{"formula": "Ru(CH3)F4* + H* → RuF4* + CH4* on Al-terminated RuAl(100)", "xc": "harmonic transition-state theory on rev-vdW-DF2", "remark": "this method missed its lab check on barriers; the saddle is only one stage's, and another may be higher; a much lower path may exist; DFT didn't follow the whole path", "log₁₀(k1/s⁻¹), forward step, per site with θ = 1 for each adsorbed reactant, T = 200 °C": -2.2, "log₁₀(k1/s⁻¹), forward step, per site with θ = 1 for each adsorbed reactant, T = 300 °C": 0.4, "log₁₀(k1/s⁻¹), forward step, per site with θ = 1 for each adsorbed reactant, T = 400 °C": 2.3, "common logarithm of the rate constant of the back reaction in s⁻¹ per site, at 300 °C and unit coverages": -4.0}